Calculated properties

| Crystal | System | Method | Remark | Adiabatic electron affinity [eV] | Vertical photodetachment energy of the anion [eV] |
|---|---|---|---|---|---|
| gaseous ZnH(vinyl) | name: hydrido(vinyl)zinc | r2SCAN-D4//ωB97X-D3(BJ) | not checked against measurements; more diffuse functions might bind the anion more; the ion is at best metastable | -0.25 | 0.33 |